Calculations on Al-site W at the [1-10] symmetric tilt Σ3 (112) grain boundary in CsCl-type RhAl (1 solute atom per 0.87 nm²) with RPBE (remark: not checked against measurements) yield a segregation energy at the most stable site, relative to a substitutional site in bulk RhAl (negative = favorable segregation) of -0.82 eV.